DFT results

monoclinic La2Ce4O11 [P21/c] by r2SCAN -> magnetization M 0.0 μ_B/atom